* LaIrCu4 (Cmmm): DFT (r2SCAN) shear modulus 56.3 GPa, Young's modulus 148 GPa, Poisson ratio 0.32, density 10.4 g/cm³, hydrostatic bulk modulus 136 GPa, universal anisotropy index 0.28
* Sc3Au4Ge2 (P-62m, no. 189): DFT (r2SCAN) shear modulus 34.8 GPa, Young's modulus 95.4 GPa, Poisson ratio 0.37, density 10.6 g/cm³, hydrostatic bulk modulus 121 GPa, universal anisotropy index 0.43
* K2(H6TeO6)(SeO4) (C2/c): DFT (r2SCAN) shear modulus 11.3 GPa, Young's modulus 29.7 GPa, Poisson ratio 0.31, density 3.04 g/cm³, hydrostatic bulk modulus 25.9 GPa, universal anisotropy index 2.9
* SrMg2Pd3 (P6/mmm, no. 191): DFT (r2SCAN) shear modulus 36.5 GPa, Young's modulus 94.4 GPa, Poisson ratio 0.29, density 6.32 g/cm³, hydrostatic bulk modulus 75.9 GPa, universal anisotropy index 0.06
* EuNi5 (P6/mmm, no. 191): DFT (r2SCAN) shear modulus 66.2 GPa, Young's modulus 172 GPa, Poisson ratio 0.30, density 9.02 g/cm³, hydrostatic bulk modulus 141 GPa, universal anisotropy index 0.25 [experiment: density = 8.96 g/cm³ (CaCu5 type, X-ray density from lattice constants)]
* La2Rh3PtGa4 (P-4m2, no. 115): DFT (r2SCAN) shear modulus 33.5 GPa, Young's modulus 92.5 GPa, Poisson ratio 0.38, density 9.31 g/cm³, hydrostatic bulk modulus 127 GPa, universal anisotropy index 0.10
* MnSn2 (Fddd, no. 70): DFT (r2SCAN) shear modulus 40.1 GPa, Young's modulus 96.4 GPa, Poisson ratio 0.20, density 7.75 g/cm³, hydrostatic bulk modulus 54.2 GPa, universal anisotropy index 0.12
* La4PS3 (Pm-3m, no. 221): r2SCAN+rVV10 shear modulus 47.2 GPa, Young's modulus 120 GPa, Poisson ratio 0.27, density 5.49 g/cm³, hydrostatic bulk modulus 85.5 GPa, universal anisotropy index 1.6
* V11FeB8 (P2/m): DFT (r2SCAN) shear modulus 213 GPa, Young's modulus 504 GPa, Poisson ratio 0.18, density 6.03 g/cm³, hydrostatic bulk modulus 265 GPa, universal anisotropy index 0.08
* SrPt3Zn2 (P6/mmm): DFT (r2SCAN) shear modulus 64.8 GPa, Young's modulus 168 GPa, Poisson ratio 0.29, density 12.3 g/cm³, hydrostatic bulk modulus 134 GPa, universal anisotropy index 0.04
* BaSrSiO4 (P212121, no. 19): DFT (r2SCAN) shear modulus 49.5 GPa, Young's modulus 125 GPa, Poisson ratio 0.26, density 5.08 g/cm³, hydrostatic bulk modulus 86.8 GPa, universal anisotropy index 0.13
* La6BiP2S3 (C2/m, no. 12): r2SCAN+rVV10 shear modulus 42.8 GPa, Young's modulus 108 GPa, Poisson ratio 0.26, density 5.96 g/cm³, hydrostatic bulk modulus 75.2 GPa, universal anisotropy index 1.3
* La5IrGa2 (Pbam, no. 55): DFT (r2SCAN) shear modulus 17.5 GPa, Young's modulus 46.8 GPa, Poisson ratio 0.34, density 7.16 g/cm³, hydrostatic bulk modulus 46.0 GPa, universal anisotropy index 0.93
* MnV4Se8 (F-43m, no. 216): DFT (r2SCAN) shear modulus 31.3 GPa, Young's modulus 80.2 GPa, Poisson ratio 0.28, density 5.36 g/cm³, hydrostatic bulk modulus 61.3 GPa, universal anisotropy index 0.20
* Ba2Zn2B6O13 (P-1): DFT (r2SCAN) shear modulus 28.8 GPa, Young's modulus 75.0 GPa, Poisson ratio 0.30, density 4.01 g/cm³, hydrostatic bulk modulus 55.2 GPa, universal anisotropy index 3.6
* Ca2Ni4AlSi3 (P-4m2, no. 115): DFT (r2SCAN) shear modulus 51.0 GPa, Young's modulus 133 GPa, Poisson ratio 0.31, density 4.63 g/cm³, hydrostatic bulk modulus 116 GPa, universal anisotropy index 0.49